Computed values

TiRh (space group P4/mmm), +1% biaxial strain in the (001) plane; r²SCAN (remark: doubtful); energy difference ΔE with respect to the unstrained lattice: 1.834 meV/atom
FePdTi2 (space group P4/mmm); PBEsol; E_form: -0.39 eV/atom
orthorhombic yttrium nickel palladium arsenide (Y2NiPdAs2) (space group Pmc21), -0.8% [010] uniaxial strain; r²SCAN; electronic density of states near the Fermi level (within about 0.4 eV): 0.365 states/eV per atom; energy difference ΔE with respect to the unstrained lattice: 0.498 meV/atom; uniaxial stress σ (positive in tension): -1.148 GPa
orthorhombic palladium indium tin antimonide (Pd4InSn2Sb) (space group Pmm2); PET-OMat-S (machine-learned potential); softest optical mode frequency at q = 0 (negative if unstable): 31.23 cm⁻¹
trigonal Zn2Mg4S3Te3 (space group P3m1); PBEsol; directional harmonic mean hole mass ⟨1/m_h*⟩⁻¹: 0.361 m0; polycrystalline shear modulus in the Voigt-Reuss-Hill approximation: 17.61 GPa; E_Hill: 47.21 GPa; second-order elastic constant C11: 82.28 GPa; second-order elastic constant C12: 37.91 GPa
rhombohedral hafnium vanadium chromium nitride (Hf2VCr2N5) (space group R3m); SevenNet-l3i5 (machine-learned potential); polycrystalline shear modulus in the Voigt-Reuss-Hill approximation: 57.03 GPa; E_Hill: 157.8 GPa; second-order elastic constant C11: 363.2 GPa; second-order elastic constant C12: 269.5 GPa; second-order elastic constant C13: 153.8 GPa; second-order elastic constant C33: 252.3 GPa
rhombohedral Bi (space group R-3m), -0.75% uniaxial strain along [11-20]; r²SCAN; mean lateral strain ε_lat: 0.313 %
hexagonal VPtGa intermetallic (space group P63/mmc); rMS-RPBEl (remark: not the ground state; doubtful); mean atomic volume: 14.3 A^3/atom
rhombohedral Al4InN2Sb3 (space group R3m); SevenNet-0 (machine-learned potential) (remark: doubtful: it relaxed to a cell whose proportions differ from the given one's by over 8%); mean atomic volume: 21.8 A^3/atom
tetragonal potassium copper selenide (KCuSe) (space group P4/nmm); MS2 (remark: doubtful); directional harmonic mean hole mass ⟨1/m_h*⟩⁻¹: 0.436 m0
BiOF (space group R-3m); PBEsol; calculated bandgap: 2.78 eV; vs lab value: BiOF (P4/nmm): band gap 3.4 eV
monoclinic ordered Ta1.5Nb0.5O5 (space group Cm); GW (G0W0 from r2SCAN); calculated bandgap: 3.26 eV
Ta2RuGe2 (space group P4/mbm), on the lattice of Hf2RuGe2; HSE06; calculated bandgap: 0.00 eV
orthorhombic V2Cu intermetallic (space group Fmmm); MACE-MPA-0 (machine-learned potential); softest optical mode frequency at q = 0 (negative if unstable): 104.7 cm⁻¹
cubic metallic silver (Ag) (space group Fm-3m), under biaxial strain of +1.5% in the (111) plane; HSE06; electronic density of states near the Fermi level (within about 0.2 eV): 0.238 states/eV per atom; average electron speed at the Fermi level: 16.09 10⁵ m/s
hexagonal RuCo7 intermetallic (space group P-6m2); PBEsol; E_form: 0.07 eV/atom
trigonal Al2In4P5As (space group P3m1); evGW@r2SCAN; calculated smallest direct gap: 1.683 eV
monoclinic C8H6N2S6 (space group P21/c), external pressure of 0.5 GPa; r2SCAN+D3(BJ)-ATM; average electron effective mass: 0.71 m0
triclinic C6H16O14 (space group P-1), under biaxial strain of -1.5% in the (001) plane; HSE06+D3(BJ); calculated smallest direct gap: 7.064 eV; directional harmonic mean hole mass ⟨1/m_h*⟩⁻¹: 1.702 m0
tetragonal beryllium copper zirconium sulfide (BeCu2ZrS4) (space group I-42m); SevenNet-0 (machine-learned potential); softest optical mode frequency at q = 0 (negative if unstable): 53.10 cm⁻¹
BaMgIn3 (space group I-4m2), +0.75% uniaxial strain along [100]; PBEsol; mean atomic volume: 28.4 A^3/atom
trigonal titanium tungsten oxide (Ti7W6O30) (space group P3); HSE06; mean atomic volume: 12.4 A^3/atom
monoclinic WMoV4Ti2Ge4 (space group Cm), at the lattice parameters of Ti2V4MoWSi4; r²SCAN; nearest-neighbor distance averaged over all atoms: 2.540 Å; avg. NN distance at the Ge site (12 neighbors): 2.708 Å
monoclinic NbRb2Br2I4 (space group C2/m), +1.5% [100] uniaxial strain; vdW-DF-cx; calculated bandgap: 0.00 eV
wurtzite-stannite CZGeS (space group Pmn21), +1.6% [010] uniaxial strain; MACE-MPA-0+D3(BJ) (machine-learned potential); mean atomic volume: 18.5 A^3/atom
α-ThSi2-type LaSi2 (space group I41/amd); HSE06 (remark: doubtful: it includes the strain energy of another functional's geometry); E_form: -0.70 eV/atom; vs lab value: formation enthalpy -44.4 kcal/mol, or -0.642 eV/atom (298 K)
scheelite-type strontium molybdate(VI) (space group I41/a), external pressure of 4 GPa; vdW-DF2; average electron effective mass: 2.53 m0
tetragonal ZnCdGe2As4 (space group I-4); optPBE-vdW; mean atomic volume: 25.3 A^3/atom
cubic cobalt nickel selenide (Co5NiSe8) (space group F-43m); r²SCAN; ρ: 6.939 g/cm^3; nearest-neighbor distance averaged over all atoms: 2.291 Å; a: 9.806 Å; avg. NN distance at the Se site (4 neighbors): 2.346 Å
trigonal Ta5HfC3Ge3 (space group P3m1); r²SCAN; E_form: 0.11 eV/atom
FeBr2 (space group C2/m); optB86b-vdW (remark: not the ground state); electronic density of states near the Fermi level (within about 0.4 eV): 0.990 states/eV per atom; maximum local spin moment: 3.425 μ_B; vs lab value: FeBr2 (CdI2 type, P-3m1): ordered moment 4.4 μB (for Fe, extrapolated to 0 K)
tetragonal francium lithium mercury sulfide (FrLiHgS2) (space group I-4m2); PBEsol; softest optical mode frequency at q = 0 (negative if unstable): 40.72 cm⁻¹; absorption edge at α = 10 μm⁻¹: 2.366 eV; reflectance R at λ = 589 nm: 23.37 %; real part of the complex refractive index at 589 nm: 2.837; extinction coefficient k at 589 nm: 0.295; real part of the complex refractive index at 193 nm: 2.225